Computed values

* the reaction MoHCp2* → MoCp2* + H* on Mo(110): rev-vdW-DF2 (remark: this method missed its lab check) activation barrier from the adsorbed reactant 0.10 eV
* CH<sub>3</sub>CH* dissociation to CH<sub>2</sub>CH* + H* at the (10-15) surface of ruthenium: optB88-vdW//rev-vdW-DF2 (remark: the same calculation in rev-vdW-DF2 missed its lab check) activation barrier from the adsorbed reactant 0.34 eV